Simulation summary

r2SCAN+rVV10 gives B2H6 adsorbed on bare amorphous InGaZnO4 (coverage 0.86 per nm², intact) (remark: one small patch, and a learned potential made the glass; at best metastable, as a reacted form is lower in r2SCAN+rVV10) a shortest interfacial H-Zn bond, adsorbate H to substrate Zn of 1.87 Å and a largest adsorption-induced change in B-H bond length of 0.053 Å. r2SCAN+rVV10 gives HF on hydroxylated wz-ZnO(0001) with 5.6 nm⁻² bridging OH (intact molecule, surface coverage 0.92 nm^-2) (remark: the slab has an unscreened polarization field; at best metastable, as a reacted form is lower in r2SCAN+rVV10) a shortest interfacial H-Zn bond, adsorbate H to substrate Zn of 2.20 Å, a shortest H-bond distance r(H···O), adsorbate F-H donor of 1.54 Å and a largest adsorption-induced change in F-H bond length of 0.064 Å.